Calculations on gaseous V(NtBu)F3 (name: (tert-butylimido)trifluorovanadium) with ωB97M-V//ωB97X-D3(BJ) yield a V 3d share of the extra electron's orbital in the relaxed anion of 75 %, a F 2p share of the extra electron's orbital in the relaxed anion of 14 %, a share of the extra electron's orbital in the relaxed anion that lies outside the free atoms' occupied shells of 6 % and a root-mean-square radius of the extra electron's orbital in the relaxed anion of 1.1 Å. Calculations on gaseous V(NtBu)I3 (name: (tert-butylimido)triiodovanadium) with ωB97M-V//ωB97X-D3(BJ) yield a V 3d share of the extra electron's orbital in the relaxed anion of 75 %, a I 5p share of the extra electron's orbital in the relaxed anion of 22 % and a root-mean-square radius of the extra electron's orbital in the relaxed anion of 1.6 Å.